Calculations on Ga$_2$Al$_2$AsSb$_3$ (P3m1, trigonal) (ε$_{biax}$ = +2% in the (11$\bar{2}$0) plane) with PBEsol yield a min. optical phonon freq. at Γ (imag. as negative) of 38.83 cm^-1.
Calculations on copper metasilicate (Pmma, orthorhombic) with rVV10 (remark: not the ground state) yield a min. optical phonon freq. at Γ (imag. as negative) of 48.24 cm^-1.
Calculations on Au2SnBr6 (R-3) (at 4 GPa) with r²SCAN+D3(BJ) yield a min. optical phonon freq. at Γ (imag. as negative) of 36.53 cm^-1.
Calculations on silicon diselenide (Ibam, orthorhombic) (external pressure of 2 GPa) with SevenNet-l3i5+D3(BJ) (machine-learned potential) yield a min. optical phonon freq. at Γ (imag. as negative) of 82.54 cm^-1.
With r2SCAN, we obtain for ZnCdSn$_2$P$_3$As (P1, triclinic) (ε$_{biax}$ = -1% in the (001) plane) a min. optical phonon freq. at Γ (imag. as negative) of 64.89 cm^-1.
Calculations on La$_2$Pt$_4$ZnAg$_3$ (C222, orthorhombic) (ε$_{biax}$ = -1% in the (100) plane) with SevenNet-l3i5 (machine-learned potential) yield a min. optical phonon freq. at Γ (imag. as negative) of 24.15 cm^-1.
With PET-MAD-S 1.6 (machine-learned potential), we obtain for Rb$_2$Ba$_2$BiSb (P$\bar{4}$m2, tetragonal) (constrained to the K$_2$Ba$_2$BiSb lattice) a min. optical phonon freq. at Γ (imag. as negative) of 26.95 cm^-1.
Calculations on TiNiCuAl (F$\bar{4}$3m, cubic) (ε$_{biax}$ = -1% in the (001) plane) with MACE-MPA-0 (machine-learned potential) yield a min. optical phonon freq. at Γ (imag. as negative) of 118.3 cm^-1.
With PBEsol, we obtain for 3R-LaCuO$_2$ (ε$_{biax}$ = +1.2% in the (0001) plane) a min. optical phonon freq. at Γ (imag. as negative) of 112.7 cm^-1.
Calculations on SnNi$_3$Ge$_2$ (P6/mmm, hexagonal) with HSE06 yield a min. optical phonon freq. at Γ (imag. as negative) of 68.34 cm^-1.
Calculations on A15 V$_3$Ir with PBEsol yield a min. optical phonon freq. at Γ (imag. as negative) of 136.6 cm^-1.
Calculations on YCd$_2$PO$_6$ (R$\bar{3}$, rhombohedral) with PBEsol yield a min. optical phonon freq. at Γ (imag. as negative) of 63.49 cm^-1, a mean electronic dielectric constant ε$_∞$ of 4.770, a long-wavelength refractive index n$_∞$ averaged over polarisation directions of 2.184 and a double refraction (n$_e$ − n$_o$) of -0.062.
With LDA, we obtain for BaMgAlSn$_2$ (I$\bar{4}$m2, tetragonal) a min. optical phonon freq. at Γ (imag. as negative) of 46.10 cm^-1.
Calculations on KCuCl$_2$ (I$\bar{4}$2d, tetragonal) (ε$_{biax}$ = +1.5% in the (001) plane) with PBEsol yield a min. optical phonon freq. at Γ (imag. as negative) of 55.46 cm^-1, a mean electronic dielectric constant ε$_∞$ of 3.486 and a long-wavelength refractive index n$_∞$ averaged over polarisation directions of 1.867.
With PBEsol, we obtain for Pd$_2$Ag$_2$Al (I4/mmm, tetragonal) ([100]–[001] shear strain: +3%) a min. optical phonon freq. at Γ (imag. as negative) of 83.74 cm^-1.
With rev-vdW-DF2, we obtain for MgAs$_2$O$_6$ (P$\bar{3}$1m, trigonal) a min. optical phonon freq. at Γ (imag. as negative) of 183.4 cm^-1.